Q: What does PBEsol (partly with r²SCAN force constants) + T-matrix and Boltzmann transport give for Sn substituting for Zn in B4 zinc monoxide (+2 charge state, 1 × 10²⁰ defects per cm³, excluding scattering by free carriers, isotropic average) (remark: the same calculation in r2SCAN missed its lab check on dopants that give free carriers; the defect's scattering is probably a little low; the change in the bonds probably reaches beyond the atoms calculated)?
A: The lattice thermal conductivity κ_L at 300 K for a boundary mean free path of 20 nm is 8.62 W/m·K, the lattice thermal conductivity κ_L at 300 K for a boundary mean free path of 100 nm is 15.4 W/m·K and the lattice thermal conductivity κ_L at 300 K for a boundary mean free path of 1000 nm is 23.8 W/m·K.

Task: estimate the ωB97M-V//ωB97X-D3(BJ) result for the gas-phase EI fragmentation pathway SiF2Cl2 + e⁻ → SiFCl2 + F⁺ + 2e⁻ (remark: not checked against measurements).
Answer: thermochemical threshold at 0 K 24.21 eV

Q: What does RPBE//r²SCAN+rVV10 give for the reaction AsH3(g) → AsH2* + H* (dissociative adsorption; AsH2 goes to the In atom and H to the P atom) at two bonded surface atoms (bare In and bare P) on clean (110) InP (periodic cell with a 1.47 nm² cross section) (remark: r2SCAN+rVV10 missed its lab check on barriers)?
A: The E(TS) − E(adsorbed reactants) is 1.04 eV, the energy of the transition state with respect to the infinitely separated reactants is 0.94 eV and the backward energy barrier is 1.41 eV.

Q: What does scalar-relativistic MP2 give for an isolated pair of neutral O and K atoms (lowest electronic state found, head-on collision, by centre-of-mass energy) (remark: not checked against measurements)?
A: The distance of closest approach r_0 at E = 1 eV is 1.519 Å, the distance of closest approach r_0 at E = 3 eV is 1.409 Å, the distance of closest approach r_0 at E = 10 eV is 1.187 Å, the distance of closest approach r_0 at E = 30 eV is 0.967 Å, the distance of closest approach r_0 at E = 100 eV is 0.749 Å and the distance of closest approach r_0 at E = 300 eV is 0.559 Å.

Q: What does LDA give for monoclinic (P21/c) Hf0.5Zr0.5O2 with Cr on 12.5% of the cation sites and compensating vacancies on 3.12% of the O sites (stress-free, one quasi-random Hf14Zr14Cr4O62 cell)?
A: The average clamped static dielectric constant is 18.0, the minimum principal value of the static relative permittivity tensor at fixed strain is 15.2, the middle eigenvalue of the static dielectric tensor at fixed strain is 18.5 and the largest principal low-frequency dielectric constant, clamped (fixed strain) is 20.5.

Q: What does r²SCAN+rVV10 with HSE06 band edges give for interstitial Au in zinc-blende indium monoarsenide (F-43m) (optimal growth conditions for doping, Au at 0 eV on a chemical-potential scale where the pure element is 0) (remark: a lower state may be missing; not checked against measurements)?
A: The formation energy E_f of the defect with charge +1 for a Fermi level at the top of the valence band is 1.07 eV and the formation energy (E_F = E_g/2) is 1.28 eV.

Q: What does LAK on r²SCAN geometries give for an O atom (bonded to 3 Ga; 3.18 Å from the defect) at interstitial H (charge -1; as H on metal; nearest metals Ga at 1.6 Å, Ga at 2.5 Å, In at 2.7 Å, Ga at 2.9 Å and Ga at 3.4 Å) in amorphous mixed oxide of indium, gallium and zinc in the atomic proportions 1:4:1 (remark: such values missed their lab check; a learned potential made the glass; usually not the lowest form at this charge)?
A: The C_Q(¹⁷O) is 5.00 MHz.

Task: estimate the r²SCAN on HSE06 geometries result for Ag on Si's site in α-quartz SiO2 (P3221) (charge 0, spin 1/2, about C2 symmetry, nucleus: O with 2 Si at 1.61 Å, 2.57 Å from the atom with the most spin, mean of 2 alike) (remark: HSE06, which gave the structure, may spread the hole too far).
Answer: quadrupolar coupling constant χ of oxygen-17 -5.12 MHz and Voronoi atomic spin population ρ 0.021 electrons